compound	system	functional	remark	result
clean Mo(110) surface	reaction [CH2O]* + HfCl4 → Cl* + [CH2O]HfCl3* at a full inhibitor layer of trimethoxy(propyl)silane (bound by Si(nPr)(OMe)3 → SiC5H13O2* + CH2O* + ½ H2; 2.0 per nm²), lateral cell area: 1.54 nm²	optB88-vdW//r²SCAN+rVV10	not checked against measurements	ETS relative to the separated reactants 0.25 eV; activation energy from the adsorbed state 0.88 eV; ΔE_rxn (separated reactants → adsorbed products) -0.81 eV
freestanding HfO2 membrane with (111) faces and 2 cation layers, derived from the polar oIII polymorph (Pca2_1)	c as the polar axis, unpassivated	r²SCAN+rVV10	the same calculation in HSE06 missed its lab check; the k-mesh can miss a band edge	ionization energy (IE) from the bulk VBM at the face with positive polarization charge 6.92 eV; bulk-referenced ionization potential of the negatively polarized surface 7.74 eV
SiO2 model cluster Si(OH)3-OSiH3 at the second transition state of its silicon–oxygen bond scission by NH3 in aqueous medium	3 further explicit waters, etchant at 1 mol/L, associative path; at this point: Si-O breaks	B3LYP-D4/C-PCM	-	Si–O_LG distance (LG: leaving group) 2.583 Å; unsigned wavenumber of the imaginary mode 132 cm-1
rock-salt GaN doped with 4.17 at.% Nd (cation basis)	fully relaxed Ga46Nd2N48 supercell, one special quasi-random structure	DFT (r2SCAN)	the same calculation in r2SCAN+rVV10 missed its lab check	relative energy (wurtzite phase = 0) 901.7 meV per formula unit
H/Si(110) surface, H-covered everywhere but the reaction site	reaction Si2H6(g) → Si2H5* + H* (dissociative adsorption) at two top atoms that surface each other across a trough (bare Si and bare Si), 1.25 nm² slab cell	transition-state theory on HSE06-D3(BJ)//r²SCAN+rVV10	r2SCAN+rVV10 missed its lab check on barriers; a barrierless path may exist	log10(rate/s⁻¹) per free site from the gas at 1 Torr, 600 °C 4.5; log10(rate/s⁻¹) per free site from the gas at 1 Torr, 800 °C 4.2; log10(rate/s⁻¹) per free site from the gas at 1 Torr, 1000 °C 4.1; log10 of the surface reaction rate constant in s⁻¹, starting from the adsorbed state, at 400 °C 11.3; log10 of the surface reaction rate constant in s⁻¹, starting from the adsorbed state, at 600 °C 11.4; log10 of the surface reaction rate constant in s⁻¹, starting from the adsorbed state, at 800 °C 11.4
InGaZnO4 (amorphous, quench rate = 3 K/ps)	H atom (neighbours In at 1.81 Å (which has 3 O), In at 1.92 Å (5 O); nearest O at 2.71 and 2.78 Å) at an O vacancy holding two H (charge 0; as two H on metals; the missing O was bonded to 2 In and 1 Zn; nearest metals In at 2.0 Å, In at 2.1 Å, Zn at 2.2 Å, Ga at 2.9 Å and Zn at 3.3 Å)	DFT (r2SCAN)	such values missed their lab check, which had only other elements; a learned potential made the glass	quadrupolar coupling C_Q(²H) 0.074 MHz; quadrupolar asymmetry parameter ηQ 0.10
amorphous In-Zn mixed oxide with a molar In-to-Zn ratio of 1:1	In atom (bonded to 5 O and 1 H; to 5 O without the defect; 1.94 Å from the defect) at interstitial H (charge -1; as H on metal; nearest metals Zn at 1.6 Å, In at 1.9 Å, Zn at 2.4 Å, Zn at 2.7 Å and In at 2.8 Å)	DFT (r2SCAN)	such values missed their lab check, which had only other elements; a learned potential made the glass; usually not the lowest form at this charge	¹¹⁵In C_Q 95 MHz; quadrupolar asymmetry parameter ηQ 0.84
low-density amorphous SiO2	one Ar atom	transition-state theory on r²SCAN+rVV10	not checked against measurements; the glass is a bond-switching model; uncertain by an order of magnitude or more; a real film may be far more permeable; in some cells the top is approximate, as no saddle converged	common logarithm of the infinite-dilution permeability in mol m⁻¹ s⁻¹ Pa⁻¹ at T = 25 °C (median of 5 supercells) -14.2; common logarithm of the infinite-dilution permeability in mol m⁻¹ s⁻¹ Pa⁻¹ at T = 200 °C (median of 5 supercells) -14.0; common logarithm of the infinite-dilution permeability in mol m⁻¹ s⁻¹ Pa⁻¹ at T = 400 °C (median of 5 supercells) -13.9; common logarithm of the infinite-dilution permeability in mol m⁻¹ s⁻¹ Pa⁻¹ at T = 900 °C (median of 5 supercells) -13.8